compound; symmetry; method; remark; enthalpy of mixing ΔH_mix from the Cm end members Si₂S₃Se and Ge₂S₃Se [meV/atom]
SiGe₃S₆Se₂; P1, No. 1; r2SCAN; doubtful: it includes the strain energy of another functional's geometry; 2.812